Simulation summary

Task: estimate the r2SCAN+rVV10 result for Ba₃Sr₄O₇ (barium strontium oxide) (space group #71).
Answer: calculated band-gap energy 2.80 eV

Q: What does hybrid DFT (HSE06) give for gallium germanium telluride (space group #166)?
A: The calculated band-gap energy is 0.75 eV.

Q: What does BEEF-vdW give for MgCo₆Ge₆ (magnesium cobalt germanide) (space group #191) (compare: mixture)?
A: The BEEF-vdW formation energy is -0.149 eV atom⁻¹, the BEEF-vdW ensemble standard deviation of the formation energy is 0.119 eV atom⁻¹, the ensemble error estimate for the energy with respect to the mixture of competing phases is 37 meV atom⁻¹ and the ensemble probability of stability against decomposition into its competing phases is 46 %.

Q: What does DFT (r2SCAN) give for Ti4NbIn3 (space group P4/mmm)?
A: The B_0 is 116 GPa.

Q: What does HSE06 with spin-orbit coupling where it matters, over all directions give for ZnGaAlO4 (space group Imma)?
A: The m_e* is 0.33 m₀.

Task: estimate the a search for surface states (r2SCAN) result for MgCd2ZnTe4 (space group I-4) (remark: may differ on a face or cut of like energy).
Answer: calculated energy depth to which empty surface states extend into the bandgap 0.00 eV, calculated band gap narrowing due to occupied surface states 0.00 eV and calculated total in-gap energy width of surface states 0.00 eV

Task: estimate the DFT (r2SCAN) result for A15 niobium-germanium.
Answer: density 8.56 g/cc, signed distance to the hull of all other phases (positive above) 50 meV atom⁻¹, cohesive energy 6.13 eV atom⁻¹ and electronic density of states at the Fermi level N(E_F) 1.34 per eV per atom
As measured, it has a density of 8.47 g/cm³ (β-W type, X-ray density).

Task: estimate the DFT (r2SCAN) result for KTbTe2 (space group R-3m) (remark: 4f levels left out).
Answer: calculated band-gap energy 1.62 eV

Q: What does DFT (r2SCAN) give for the Ti-Sn compound Ti₂Sn (space group #194)?
A: The density is 6.52 g/cc, the signed distance to the hull of all other phases (positive above) is 13 meV atom⁻¹ and the cohesive energy is 4.58 eV atom⁻¹.

Q: What does DFT (r2SCAN) give for the Ca-Ir-Ga compound Ca₃Ir₂Ga₂ (space group #57)?
A: The formation energy per atom is -0.65 eV atom⁻¹.

Q: What does DFT (r2SCAN) give for Ni36Ga4B32S (space group Pm) (no spin)?
A: The calculated band-gap energy is 0.00 eV.

Task: estimate the DFT (r2SCAN) result for Sc₇NbB₁₆ (scandium niobium boride) (space group #191).
Answer: magnetic moment per atom 0.00 μ_B/atom

Task: estimate the r2SCAN+rVV10 result for Ge₄Se₃S (space group #2).
Answer: formation energy per atom -0.23 eV atom⁻¹

Task: estimate the DFT (r2SCAN) result for the Th-Sc compound ThSc₂ (space group #63).
Answer: density 6.49 g/cc, signed distance to the hull of all other phases (positive above) 68 meV atom⁻¹, cohesive energy 4.60 eV atom⁻¹ and electronic density of states at the Fermi level N(E_F) 1.62 per eV per atom

Task: estimate the r2SCAN+U result for PbMg₇Ni₁₆O₃₂ (lead magnesium nickel oxide) (space group #5).
Answer: V/N 10.2 Å^3/atom

Task: estimate the DFT (r2SCAN) result for MoSi2-type Ti₂Pd.
Answer: formation energy per atom -0.46 eV atom⁻¹

Q: What does DFT (r2SCAN) give for RhZr₇O₁₆ (rhodium zirconium oxide) (space group #1)?
A: The B_0 is 143 GPa.

Q: What does DFT (r2SCAN) give for the V-Cr-Mn compound V₆Cr₃Mn (space group #11)?
A: The formation energy per atom is -0.02 eV atom⁻¹.

Q: What does DFT (r2SCAN) give for Zr₂N (zirconium nitride) (space group #164) (remark: the magnetic order is undecided)?
A: The magnetic moment per atom is 0.18 μ_B/atom.

Task: estimate the HSE06, as a correction to r2SCAN+rVV10 result for the (0001) surface of Hg3VO2F6 (space group R-3m).
Answer: ionisation energy calculated with HSE06 7.87 eV and EA (HSE06, most stable surface) 5.35 eV

Q: What does DFT (r2SCAN) give for Ca₃Pd₇Si₄ (calcium palladium silicide) (space group #12)?
A: The V/N is 17.1 Å^3/atom.

Task: estimate the r2SCAN+rVV10 result for Rb₂HgPdBr₆ (rubidium mercury palladium bromide) (space group #139).
Answer: magnetic moment per atom 0.00 μ_B/atom

Q: What does DFT (r2SCAN) give for the Hf-Fe-Sn compound Hf₃Fe₈Sn (space group #160)?
A: The formation energy per atom is -0.20 eV atom⁻¹.

Q: What does DFT (r2SCAN) give for the (211) surface of Sr₃Pb₂MgO₈ (strontium lead magnesium oxide) (space group #6) (remark: may be polar)?
A: The E_surf is 0.88 J/m².